## Ga₄Al₂P₃As₃ (space group Pm, No. 6), +1.2% axial strain in the [100] direction
r2SCAN results
harmonic average of the effective mass of holes over crystal directions: 0.213 m₀
strain energy per atom: 1.283 meV atom⁻¹
uniaxial normal stress (compression negative): 1.607 GPa

## H₂ZnF₄ (space group C2/m, No. 12)
rev-vdW-DF2 results
remark: doubtful
harmonic average of the effective mass of holes over crystal directions: 2.675 m₀

## B₃AlNP₃ (space group Amm2, No. 38)
r2SCAN results
harmonic average of the effective mass of holes over crystal directions: 0.314 m₀
G_Hill: 136.9 GPa
isotropic Young's modulus in the Voigt–Reuss–Hill (VRH) scheme: 321.7 GPa
isotropic Poisson ratio (VRH): 0.175
estimated Vickers hardness (empirical correlation): 20.66 GPa

## Cd₃Mg₃SSe₅ (space group P3m1, No. 156)
PBEsol results
harmonic average of the effective mass of holes over crystal directions: 0.389 m₀
G_Hill: 14.91 GPa
isotropic Young's modulus in the Voigt–Reuss–Hill (VRH) scheme: 40.75 GPa
elastic stiffness constant C11: 72.58 GPa
elastic stiffness constant C12: 43.68 GPa

## eriochalcite (H₄CuO₂Cl₂), under an applied pressure of 2.5 GPa
TASK results
remark: doubtful
harmonic average of the effective mass of holes over crystal directions: 3.485 m₀

## CO₂ (space group Pbcn, No. 60), under an applied pressure of 1.5 GPa
rVV10 results
remark: doubtful: two programs disagree under rVV10
harmonic average of the effective mass of holes over crystal directions: 2.514 m₀

## SnBrI (space group Pnma), on the lattice of SnClI
r2SCAN+rVV10 results
harmonic average of the effective mass of holes over crystal directions: 0.472 m₀
G_Hill: 13.89 GPa
isotropic Young's modulus in the Voigt–Reuss–Hill (VRH) scheme: 35.22 GPa
isotropic Poisson ratio (VRH): 0.268

## chalcopyrite AgGaS₂ (space group I-42d, No. 122), +3.6% (100) biaxial strain
vdW-DF-C09 results
harmonic average of the effective mass of holes over crystal directions: 0.371 m₀
strain energy per atom: 8.494 meV atom⁻¹
mean in-plane stress (negative in compression): 1.750 GPa

## ScHfNO₂ (space group Imma, No. 74), under an applied pressure of 2.5 GPa
PBEsol results
harmonic average of the effective mass of holes over crystal directions: 0.289 m₀

## Cs₂SnBr₄I₂ (space group I4/mmm, No. 139)
r2SCAN results
remark: doubtful
harmonic average of the effective mass of holes over crystal directions: 1.036 m₀

## AgNCO (space group P2₁/m, No. 11), under an applied pressure of 1.5 GPa
PBEsol+D3(BJ) results
remark: doubtful
harmonic average of the effective mass of holes over crystal directions: 1.256 m₀

## Cs3RbOCl2 (space group Immm)
PBEsol results
remark: doubtful
harmonic average of the effective mass of holes over crystal directions: 0.878 m₀

## CSe2 (space group Pa-3), at 1.5 GPa
rVV10 results
harmonic average of the effective mass of holes over crystal directions: 0.845 m₀

## BiAlO₃ (space group R3c, No. 161), constrained to the BiFeO₃ lattice
PBEsol results
remark: doubtful
harmonic average of the effective mass of holes over crystal directions: 2.416 m₀

## LiGaSTe (space group Cc)
HSE06 results
remark: doubtful
harmonic average of the effective mass of holes over crystal directions: 0.550 m₀

## W₃MoO₁₂ (space group Pmmm, No. 47), +0.8% (010) biaxial strain
PBEsol results
remark: doubtful
harmonic average of the effective mass of holes over crystal directions: 1.703 m₀